First-principles data

freestanding anatase (I41/amd) TiO$_2$ (110) slab with 13 cation layers, bare / r2SCAN+rVV10 (remark: not checked against measurements; these methods wrongly put other TiO2 phases below rutile) / relative energy E$_{rel}$ (bulk P42/mnm rutile = 0): 368.2 meV per cation / excess energy of the underlying bulk polymorph over bulk rutile (P42/mnm): -4.3 meV per cation